DFT results

Calculations on an O vacancy in amorphous In-Ga-Sn-Zn oxide (In:Ga:Sn:Zn = 2:1:1:2) (mean across sites) with HISS + transition-state theory with r²SCAN prefactors (remark: a learned potential made the glass; not checked against measurements; leaves out hops that are too fast for the theory, which lowers the mean) yield a common logarithm of the vacancy jump frequency in s⁻¹ over the lowest barrier, charge state +2, at 100 °C of 4.2, a common logarithm of the vacancy jump frequency in s⁻¹ over the lowest barrier, charge state +2, at 250 °C of 6.7 and a common logarithm of the vacancy jump frequency in s⁻¹ over the lowest barrier, charge state +2, at 400 °C of 8.0.